DFT results

tetragonal NbK3O4 in I-42m by PBEsol => elastic stiffness c33 43.93 GPa, elastic stiffness c44 14.58 GPa, Poisson's ratio (Voigt–Reuss–Hill average) 0.357, longitudinal sound velocity vl (polycrystalline) 4.313 km s⁻¹, polycrystalline shear wave velocity 2.036 km s⁻¹, Debye temperature (elastic) 245.8 K
Cs3SeO4F in I4/mcm by PBEsol => elastic stiffness c33 44.11 GPa, elastic stiffness c44 15.97 GPa, Poisson's ratio (Voigt–Reuss–Hill average) 0.285, longitudinal sound velocity vl (polycrystalline) 3.007 km s⁻¹, polycrystalline shear wave velocity 1.650 km s⁻¹, Debye temperature (elastic) 196.0 K
Cs2N3Br in P4/mbm by PBEsol => elastic stiffness c33 28.35 GPa, elastic stiffness c44 8.08 GPa, Poisson's ratio (Voigt–Reuss–Hill average) 0.270, longitudinal sound velocity vl (polycrystalline) 2.648 km s⁻¹, polycrystalline shear wave velocity 1.486 km s⁻¹, Debye temperature (elastic) 164.7 K
rhombohedral SnIn2PbO6 in R-3 by PBEsol => elastic stiffness c33 120.0 GPa, elastic stiffness c44 29.06 GPa, Poisson's ratio (Voigt–Reuss–Hill average) 0.294, longitudinal sound velocity vl (polycrystalline) 4.781 km s⁻¹, polycrystalline shear wave velocity 2.583 km s⁻¹, Debye temperature (elastic) 342.3 K